First-principles data

PBEsol ΔSCF on r²SCAN+rVV10 geometries gives a Cl atom (bonded to Ti of the surface; accepting an H bond from N; one of 2 alike) of reacted Cl2 (split into 2 × Cl (on Ti)) on (111)-oriented TiN with one NH on every N site of the next growth layer (surface coverage 1.08 nm⁻²) (remark: its lab check passed, but had no case like this; an idealized termination; other products may be lower) a Cl 2p3/2 BE (vs. E_F, one-point calibration to experiment) of 198.05 eV.
r²SCAN+rVV10 gives the etch step (*O)2Si(OH)2 + HF(g) + H2O(g) → (*O)SiF(OH)2 + *OH + H2O(g) (HF breaking the Si-O back bond, with H2O as the proton's relay) on amorphous SiO2 with 4.1 OH per nm² (at a site where one Si atom starts bonded to O at 1.60, O at 1.63, O at 1.64, O at 1.64 Å, 1.45 nm² cell) (remark: one patch of a glass that a learned potential made; one site of one small amorphous model; the surface is metastable, as it has a lower form) a ZPE correction to the activation energy from the adsorbed state of 0.04 eV, a ZPE correction to the transition-state energy (vs. separated reactants) of 0.21 eV, a zero-point energy correction to the co-adsorption energy of the reactant pair before reaction of 0.17 eV and a ZPVE correction to ΔE_rxn (separated products relative to separated reactants) of 0.07 eV.
transition-state theory on RPBE with PBEsol's prefactor predicts that one Ag adatom at the triangular-microfaceted B step of the Ru(0001) surface (remark: the same calculation in r2SCAN+rVV10 missed its lab check on barriers; only a scale, as the barrier is under 3 kT) has an intralayer hop rate per path on the terrace, 25 °C of 1.2e+11 s⁻¹, an intralayer hop rate per path on the terrace, 100 °C of 1.9e+11 s⁻¹, an intralayer hop rate per path on the terrace, 250 °C of 3.2e+11 s⁻¹ and an intralayer hop rate per path on the terrace, 400 °C of 4.3e+11 s⁻¹.
r²SCAN on HSE06 geometries predicts that a defect pair of niobium at the zirconium position and silicon at the zirconium position in monoclinic zirconia (charge 0, spin 1/2, about C1 symmetry, nucleus: Nb with 7 O at 2.00 to 2.51 Å, part of the defect and with the most spin) (remark: transition-metal guests' couplings missed their lab check; the orbital term is left out, and may be large; in a test radical the isotropic part was over 25% off the all-electron value) has an anisotropic hyperfine constant b of ⁹³Nb (A∥ = a + 2b) of 86.0 MHz.
r²SCAN+rVV10 gives a gain peak (mostly the C-H stretch of CH bonded to two C and Ru) in the infrared difference spectrum (after less before, reacting groups only, field normal to the surface, 20 cm-1 line width) of the step RuCp2 → Ru(C5H5)* + C5H5* on bare Al(111) (1.1 nm² cell) (remark: not checked against measurements; the product may have lower forms) an IR intensity gain per cell, expressed as a single line of equal peak height of 2.8 km/mol.
DLPNO-CCSD(T)/CBS//B3LYP-D4 plus ωB97M-V/SMD solvation gives aqueous Si–H bond cleavage in SiF3-H by H2O with the assistance of NH3 (3 additional explicit water molecules, 1 M etchant, associative mechanism) (remark: this method missed its lab check) a Gibbs energy of activation at 25 °C taken as the largest increase from the reactants or any preceding minimum of 103.5 kJ mol⁻¹ and a base-10 logarithm of the per-bond Eyring rate in s⁻¹ at 25 °C and an etchant concentration of 1 mol L⁻¹ of -5.3.
rev-vdW-DF2 predicts that the band of the C-O stretch of O bonded to C and two Mo (the 2nd highest in wavenumber of 3 such; one mode per cell) at the reacting site after the step Ru(dmbd)(CO)3 → Ru(dmbd)(CO)2* + CO* (dmbd = 2,3-dimethylbutadiene) on pristine Mo(110) (computational cell 1.1 nm² in area) (remark: such values missed their lab check in r2SCAN+rVV10; the product may have lower forms) has a harmonic frequency of 1110 1/cm.
r²SCAN gives fluorine interstitial defect in a-In-Ga-O, In/Ga = 1/1 (fluorine incorporated as fluoride, binding three indium atoms at 2.18, 2.23 and 2.28 Å, defect charge -1) (remark: a learned potential made the glass) a highest harmonic wavenumber of the defect with the host atoms frozen of 367 1/cm and a Bader charge on that F atom of -0.79 e.
r²SCAN predicts that an O atom (bonded to 3 Ga; 3.33 Å from the defect) at interstitial H (charge -1; as H on metal; nearest metals Zn at 1.6 Å, Ga at 1.7 Å, Ga at 3.0 Å, Ga at 3.1 Å and Ga at 3.6 Å) in amorphous Ga-Zn-O with Ga:Zn = 5:1 (remark: such values missed their lab check; a learned potential made the glass; usually not the lowest form at this charge) has a nuclear quadrupole coupling constant C_Q of ¹⁷O of 6.33 MHz and a quadrupole asymmetry parameter η of 0.38.
r²SCAN ΔSCF on r²SCAN+rVV10 geometries gives an Al atom (in AlCl2; bonded to 2 Cl, and to 2 O of the surface) of reacted AlCl3 (split into AlCl2 (on Hf and O) and Cl (on Hf)) on pristine monoclinic HfO2(001) (surface coverage 0.95 nm⁻²) (remark: not checked against measurements; the surface is metastable, as it has a lower form; other products may be lower) a ΔBE(Al 2p3/2) vs. gas-phase AlCl3 (reference Al bonded to 3 Cl) of -3.18 eV, an Al 2p3/2 binding-energy shift excluding final-state relaxation, relative to Al coordinated to 3 Cl in gaseous AlCl3 of -1.99 eV and a final-state component ΔE_final of the Al 2p3/2 shift from Al bonded to 3 Cl in AlCl3 gas of -1.19 eV.
B3LYP-D4/C-PCM predicts that the second intermediate in the aqueous cleavage of the Si-O bond of Si(CF3)(OH)2-OSiH3 (a cluster model of a low-k film or a silane's monolayer) by acid hydrolysis with H3O⁺ (3 further explicit waters, etchant at 1 mol/L, associative path; at this point: adduct) has a Si–O(leaving group) distance of 1.831 Å.
r²SCAN gives W substituting for Cu at the (112)[1-10] symmetric tilt grain boundary in θ-CuAl2 (one solute atom per 0.83 nm²) (remark: not checked against measurements; the fracture surfaces are metastable) a Rice-Wang ΔW_sep per solute, most favorable free-surface site on either side of the fracture (< 0 embrittling) of 0.03 eV, a change in work of separation per area, solute in the most favourable surface site on either side of the fracture of 0.01 J m-2 and a free-surface segregation energy ΔE_seg^FS in CuAl2, relative to the solute on a substitutional bulk site, for the most stable site on either fracture surface (negative = segregation favored) of -0.99 eV.
ωB97M-V//r²SCAN+rVV10 predicts that RuCp2 adsorbed on amorphous Si3N4 with 4.3 F and 4.3 NH per nm² (molecular adsorption, coverage 0.86 nm⁻²) (remark: not checked against measurements; one small patch, and a learned potential made the glass; the surface is metastable, as it has a lower form) has an energy of adsorption, negative when adsorption is favorable of -0.72 eV.
r²SCAN+rVV10//rev-vdW-DF2 predicts that the surface reaction O3_ads → O2_ads + O_ads on Rh(211) with 7.5 × 10¹⁴ cm⁻² of preadsorbed O (slab area 1.07 × 10⁻¹⁴ cm² per cell) (remark: the same calculation in rev-vdW-DF2 missed its lab check on clean surfaces' barriers; an adsorbed state may be short-lived; the layer rearranges into a higher form than its reference, and a lower one may exist; no saddle, as the path falls straight to the products; the slab's lower magnetic state isn't used; the top lies below the separated reactants or products) has a maximum energy along the proposed path relative to the separately adsorbed products of 1.85 eV.
TASK on r²SCAN+rVV10 geometries predicts that ferroelectric orthorhombic (Pca2_1) Hf0.5Zr0.5O2(001) sandwiched between short-circuited Si-terminated CoSi2(001) electrodes (8 cation planes thick, ordered alloy, fluorite-type CoSi2 strained to fit the film, abrupt single-domain model, polarization counted from cubic fluorite, with 1/2 N added for each outermost cation at its top interface, polarized toward the top interface) (remark: not checked against measurements; the electrode is strained by up to 5.1%) has an out-of-plane electric field in the film (negative when opposite to the polarization) of -2.7 MV/cm.
PBEsol ΔSCF on r²SCAN+rVV10 geometries gives a surface Ti atom (bonded to 5 O, and to O of the adsorbate; 1.6 Å below the adsorbate-free surface's top heavy atom; one of 3 alike) beside intact adsorbed Hf(OMe)4 on TiO2(001) (anatase, hydroxylated, terminal OH at 4.7 nm⁻²) (surface coverage 0.78 nm⁻²) (remark: its lab check passed, but had no case like this; the real surface's full reconstruction is left out; less sure for a transition metal in a compound) a ΔBE(Ti 2p3/2) vs. the substrate peak of -0.11 eV.